According to GGA-PBEsol, NiCoFe2 [No. 47] (ε_[010] = +0.5%, uniaxial) has a distance from Co to its farthest first-shell neighbor of 2.498 Å.
At the GGA-PBEsol level, Fe2CoNiB4 [Pm] (-1.5% biaxial strain in the (100) plane) shows a distance from Co to its farthest first-shell neighbor of 2.154 Å and a (100) out-of-plane strain of 1.360 %.
According to GGA-PBE, Ni3CoO4 [No. 65] (ε_[001] = +3%, uniaxial) has a distance from Co to its farthest first-shell neighbor of 2.171 Å and an avg. transverse strain εT of -1.094 %.
According to GGA-PBE, CoNi2Cu4 [Imm2] (+0.75% uniaxial strain along [010]) has a distance from Co to its farthest first-shell neighbor of 2.572 Å and an avg. transverse strain εT of -0.283 %.
According to GGA-PBE, NiCoSi2 [No. 31] (biaxially strained by +2% in the (100) plane) has a distance from Co to its farthest first-shell neighbor of 2.757 Å and a (100) out-of-plane strain of -3.389 %.
According to GGA-PBEsol, Ni2Co3Fe5 [No. 65] (biaxially strained by -1% in the (001) plane) has a distance from Co to its farthest first-shell neighbor of 2.514 Å and a (001) out-of-plane strain of 1.556 %.
According to GGA-PBEsol, CoNiGeSi [Pmc21] (-1.5% uniaxial strain along [100]) has a distance from Co to its farthest first-shell neighbor of 2.369 Å and an avg. transverse strain εT of 0.625 %.
At the GGA-PBEsol level, NiPtCo2Si4 [No. 6] (biaxially strained by -3% in the (001) plane) shows a distance from Co to its farthest first-shell neighbor of 2.854 Å and a (001) out-of-plane strain of 2.847 %.
According to GGA-PBE, CoPtSi2 [No. 26] has a distance from Co to its farthest first-shell neighbor of 2.874 Å.
At the GGA-PBEsol level, Co12NbTi3 [No. 65] (P = 2.5 GPa) shows a distance from Co to its farthest first-shell neighbor of 2.515 Å and a volumetric change of -0.987 %.
At the GGA-PBEsol level, CoCdF4 [No. 65] shows a distance from Co to its farthest first-shell neighbor of 2.077 Å.
At the GGA-PBEsol level, NiPdCo6 [No. 6] (biaxially strained by -4.5% in the (001) plane) shows a distance from Co to its farthest first-shell neighbor of 2.624 Å and a (001) out-of-plane strain of 2.738 %.
According to LDA, Co3NiSi8 [Cmmm] (+1% biaxial strain in the (001) plane) has a distance from Co to its farthest first-shell neighbor of 2.312 Å and a (001) out-of-plane strain of -0.849 %.
At the GGA-PBEsol level, Cu3Co7 [No. 38] shows a distance from Co to its farthest first-shell neighbor of 2.560 Å.
At the GGA-PBE level, Co2FeWP2 [No. 26] (biaxially strained by -1.5% in the (001) plane) shows a distance from Co to its farthest first-shell neighbor of 2.248 Å and a (001) out-of-plane strain of 1.615 %.
At the GGA-PBEsol level, ZrCoN2Cl [No. 22] (biaxially strained by +1.2% in the (001) plane) shows a distance from Co to its farthest first-shell neighbor of 1.776 Å and a (001) out-of-plane strain of -1.141 %.
According to GGA-PBEsol, FeCo [No. 74] (biaxially strained by +1.6% in the (001) plane) has a distance from Co to its farthest first-shell neighbor of 2.829 Å and a (001) out-of-plane strain of -1.049 %.
At the GGA-PBE level, Co2Ge [No. 62] (ε_[100] = -0.75%, uniaxial) shows a distance from Co to its farthest first-shell neighbor of 2.757 Å and an avg. transverse strain εT of 0.188 %.
According to GGA-PBE, Zr2HfCo6Si6 [No. 12] (biaxially strained by +1% in the (100) plane) has a distance from Co to its farthest first-shell neighbor of 2.254 Å and a (100) out-of-plane strain of -0.770 %.
According to GGA-PBE, CoCuLi4O4 [No. 10] (biaxially strained by +0.5% in the (001) plane) has a distance from Co to its farthest first-shell neighbor of 1.901 Å and a (001) out-of-plane strain of -0.347 %.
According to GGA-PBEsol, ZrHfCo4Si4 [No. 12] (ε_[100] = +2%, uniaxial) has a distance from Co to its farthest first-shell neighbor of 2.236 Å and an avg. transverse strain εT of -0.520 %.
According to GGA-PBE, CoFe3B4 [No. 6] (ε_[010] = -3%, uniaxial) has a distance from Co to its farthest first-shell neighbor of 2.156 Å and an avg. transverse strain εT of 1.109 %.
According to GGA-PBEsol, CuCoRu2 [No. 47] (biaxially strained by -3% in the (001) plane) (remark: doubtful) has a distance from Co to its farthest first-shell neighbor of 2.668 Å and a (001) out-of-plane strain of 3.935 %.
At the GGA-PBE level, PtCo2Fe [No. 8] (ε_[001] = +1.5%, uniaxial) shows a distance from Co to its farthest first-shell neighbor of 2.771 Å and an avg. transverse strain εT of -0.368 %.